Simulation summary

Be₂CrF₇ (Imma)
functional: r2SCAN+U
theoretical density: 1.49 g/cm^3
ΔE vs. competing phases: 40 meV/atom

PdUO₄ (P2₁/c), no spin
functional: r2SCAN
theoretical density: 8.18 g/cm^3
cohesive energy: 5.79 eV/atom